First-principles data

tetragonal NpRh2Ge2 [I4/mmm] | r²SCAN | absolute DOS spin polarization at E_F: 13 %
rhombohedral Li3AlMo2O6 [R3m] | r2SCAN+U | absolute DOS spin polarization at E_F: 0.0 %
cubic CeIrSi [P213] | r²SCAN (remark: the magnetic order is undecided) | absolute DOS spin polarization at E_F: 62 %
monoclinic CoFe2Se4 [C2/m] | r²SCAN (remark: the magnetic order is undecided) | absolute DOS spin polarization at E_F: 34 %
monoclinic FeV2S4 [C2/m] | r²SCAN | absolute DOS spin polarization at E_F: 0.0 %
tetragonal UAsS [P4/nmm] | r²SCAN (remark: the magnetic order is undecided) | absolute DOS spin polarization at E_F: 73 %
orthorhombic ScCoGe [Pnma] | r²SCAN | absolute DOS spin polarization at E_F: 26 %
Mn6ZnGaC2 [Fm-3m] | r²SCAN | absolute DOS spin polarization at E_F: 0.0 %
orthorhombic K2NiBi2 [Cmcm] | GGA-PBE | absolute DOS spin polarization at E_F: 74 % | energy by which FM order is favored over the best competing order: 2 meV per magnetic atom
rhombohedral Eu3Cu2P2N [R-3m] | r²SCAN | absolute DOS spin polarization at E_F: 89 % | energy by which FM order is favored over the best competing order: 18 meV per magnetic atom